DFT results

SnO2 in Ibam (at 6 GPa) was studied in HSE06+D3, where its calculated energy gap equals 2.40 eV. As measured, SnO2 (rutile, P42/mnm) at ambient pressure has a band gap of 3.7 eV. Within B3PW91, scandium indium nitride (Sc5InN6) in P-3m1 is found to have a calculated energy gap of 1.69 eV. Within DFT-HSE06, InAlSTe in Pm ((001) biaxial strain, ε = +1%) is found to have a calculated energy gap of 1.46 eV. Within DFT-HSE06, scandium ruthenium cobalt carbide (ScRuCo2C) in P4/mmm ((001) biaxial strain, ε = +2%) is found to have a calculated energy gap of 0.00 eV. barium tantalum phosphide (BaTa2P2) in I4/mmm was studied in DFT-PBEsol, where its calculated energy gap equals 0.00 eV. Within TASK, Al4S4TeSe in Cm ((100) biaxial strain, ε = -4.5%) is found to have a calculated energy gap of 1.44 eV. Within DFT-HSE06, gallium carbide (Ga2C) in P-3m1 (with the lattice vectors of Al2C) is found to have a calculated energy gap of 0.00 eV. HfSe2 in Pbca was studied in DFT-PBEsol, where its calculated energy gap equals 0.58 eV. Experiment gives HfSe2 (1T) a band gap of 1.1 eV (indirect). LaIn2Al2 in I4/mmm was studied in HSE12s, where its calculated energy gap equals 0.00 eV. antiperovskite tetramanganese nitride (ε_[001] = +1%, uniaxial) was studied in PBEsol+DMFT, where its calculated energy gap equals 0.00 eV. Within DFT-HSE06, rubidium platinum selenide (RbPt2Se3) in R-3m (with the lattice vectors of CsPt2Se3) is found to have a calculated energy gap of 1.83 eV. Within DD-r2SCANH, ordered Mg0.875Zn0.125O in Pmmm is found to have a calculated energy gap of 7.47 eV.